Calculated properties

With transition-state theory on optB88-vdW//r2SCAN+rVV10, we obtain for the reaction Ru(tmm)(CO)3 → C7H5O3Ru* + H* (by C-H scission; Ru(tmm)(CO)3 = tricarbonyl(trimethylenemethane)ruthenium) at a full inhibitor layer of butylphosphonic acid (bound by BuPO3H2 → PC4H10O3* + ½ H2; 5.7 per nm²) on clean Ru(0001) surface (1.57 nm² surface unit cell, gas-phase pressure of 10 Pa) (remark: not checked against measurements; a surface atom is drawn up, over an unknown barrier; from a constrained structure, not a true saddle; its electronic state is in doubt; the final products' energy is unknown; the reference layer relaxed to a lower form; with estimated vibrations) a log10 of the net turnover frequency in s⁻¹ at 150 °C, neglecting competing reactions of -89.8, a log10 of the net turnover frequency in s⁻¹ at 250 °C, neglecting competing reactions of -72.9 and a log10 of the net turnover frequency in s⁻¹ at 350 °C, neglecting competing reactions of -61.4.
Calculations on Mg on Si's site next to Ti on Si's site in β-Si3N4 (space group P63/m) (charge -2, C1 symmetry, local vibrational mode: the 2nd highest of 4, mostly of atoms other than the defect's Mg) with r²SCAN (remark: may lie within the host's longitudinal optical band) yield a kinetic energy distribution (KED) fraction for the more strongly contributing of 2 N atoms located 1.94 Å from the defect Mg of 0.69, a fraction of the mode's kinetic energy on a nearby Si atom (larger contribution of 2 such atoms) of 0.09, a modal KE fraction (nearby Si, lower value of 2) of 0.08 and a KE(N)/KE(mode) for N at 1.94 Å from defect Mg (lower ratio of 2 such atoms) of 0.03.
Calculations on gaseous NCl3 with PBE0-D3(BJ) yield a N-Cl bond distance, center to ligand of 1.745 Å, an intrinsic atomic orbital charge on the central N of -0.28 e and a QTAIM atomic charge q(N) at the central atom of -0.26 e.
Calculations on B19 MoIr (space group Pmma) ((110) top surface, current along [001], single crystal with fully diffuse surfaces) with r2SCAN + a Boltzmann size-effect model (remark: not checked against measurements; its bulk resistivity comes from a calculation that missed its lab check; the phonons aren't converged) yield a square-wire resistivity at 295 K and 5 nm linewidth of 28.9 μΩ·cm, a square-wire resistivity at 295 K and 10 nm linewidth of 19.7 μΩ·cm and a square-wire resistivity at 295 K and 20 nm linewidth of 15.2 μΩ·cm.
Calculations on the Si–In pair (neutral atoms, isolated) (lowest state identified, atoms colliding head-on, vs. initial relative kinetic energy) with scalar-relativistic MP2 (remark: not checked against measurements) yield a distance of closest approach at 1000 eV of 0.544 Å and a distance of closest approach at 3000 eV of 0.3692 Å.
Calculations on the gas-phase dissociative electron attachment e⁻ + GeCl3(NCO) → GeCl3 + NCO⁻ with PBE0-D3(BJ)//ωB97X-D3(BJ) (remark: not checked against measurements) yield a thermochemical threshold at 0 K of 0.39 eV.
Calculations on a free-standing (0001) film of 2 cation layers cut from wurtzite (P63mc) GaN (bare, faces named by its polarization as cut) with one-shot HSE06 on r2SCAN+rVV10 orbitals and geometries (remark: not checked against measurements; the film left that phase as it relaxed, and what it became depends on the search; the k-mesh can miss a band edge) yield an ionization potential of the positively poled surface of 6.31 eV, an ionization potential (IP) of the negative polar face of 6.31 eV, an Eea (positively polarised face) of 2.46 eV, an electron affinity (EA) on the face with negative polarisation charge of 2.46 eV and a calculated energy gap (counting any surface states) of 3.9 eV.
Calculations on the reaction Mg(N2H4)* + 2 Cl* → Mg vacancy + MgCl2(N2H4)(g) at a top Mg atom (originally bonded to 5 Cl) on MgCl2 (10-14) surface (1.56 nm² supercell) with HSE06-D3(BJ)//r2SCAN+rVV10 (remark: not checked against measurements) yield an energy required for desorption of the etch product of 3.27 eV.
Calculations on the gas-phase ligand exchange TaBr5 + AlI3 → TaBr4I + AlBrI2 with collision-limit rate theory on PBE0-D3(BJ)//ωB97X-D3(BJ) (remark: not checked against measurements; no saddle was found, and the real rate may be far lower) yield a common logarithm of an upper bound on the second-order rate coefficient in cm³ molecule⁻¹ s⁻¹ at 100 °C in the infinite-pressure limit of -9.9, a common logarithm of an upper bound on the second-order rate coefficient in cm³ molecule⁻¹ s⁻¹ at 200 °C in the infinite-pressure limit of -9.9, a common logarithm of an upper bound on the second-order rate coefficient in cm³ molecule⁻¹ s⁻¹ at 300 °C in the infinite-pressure limit of -9.8 and a common logarithm of an upper bound on the second-order rate coefficient in cm³ molecule⁻¹ s⁻¹ at 400 °C in the infinite-pressure limit of -9.8.
With HSE06-D3(BJ) on r2SCAN+rVV10 geometries, we obtain for one H2 molecule on free-standing graphene with a 21.8° tilt boundary of pentagons and heptagons (remark: r2SCAN+rVV10 missed its lab check on the few such cases measured; partly strain, at r2SCAN+rVV10's lattice constant) a ΔE (free gas → permeation TS) of 7.33 eV and an energy difference between the permeation transition state and the physisorbed state of 7.40 eV.
Calculations on the reaction Si-CH3 + H2O → Si-OH + CH4 of one molecule with one Si-CH3 bond in porous OSG (SiCOH) network of composition Si27C18O45H54 with three Si atoms for every two methyl groups (one site picked for a low-lying TS, d(Si–C) = 1.84 Å, attacked Si bound to 3 O + 1 C, leaving C to 3 H + 1 Si, ∠Si–C–X = 110°, 111°, 111°) with transition-state theory on r2SCAN+rVV10 (remark: not checked against measurements; the glass is a bond-switching model; no tunnelling or back reaction) yield a log₁₀ A (pre-exponential factor A in s⁻¹, with zero-point correction, 25 °C) of 13.7, an intrinsic rate constant at 400 °C with the molecule in place at the bond (log10 of the value in s⁻¹) of -2.1, a log₁₀ A (pre-exponential factor A in s⁻¹, with zero-point correction, 400 °C) of 12.5, an intrinsic rate constant at 900 °C with the molecule in place at the bond (log10 of the value in s⁻¹) of 3.7 and a log₁₀ A (pre-exponential factor A in s⁻¹, with zero-point correction, 900 °C) of 12.1.
With transition-state theory on rev-vdW-DF2//r2SCAN+rVV10, we obtain for the reaction O-H* + YCp3 → O-Y(C5H5)2* + CpH (first ligand exchange) on silanol-terminated SiO2(101) in the α-cristobalite structure, αOH = 4.9 OH/nm² (single silanols only) (1.63 nm² supercell) (remark: r2SCAN+rVV10 missed its lab check on barriers; the products lie above the transition state) a log10 of the surface reaction rate constant in s⁻¹, starting from the adsorbed state, at 100 °C of 6.6, a log10 of the surface reaction rate constant in s⁻¹, starting from the adsorbed state, at 200 °C of 7.9, a log10 of the surface reaction rate constant in s⁻¹, starting from the adsorbed state, at 300 °C of 8.8 and a log10 of the surface reaction rate constant in s⁻¹, starting from the adsorbed state, at 400 °C of 9.4.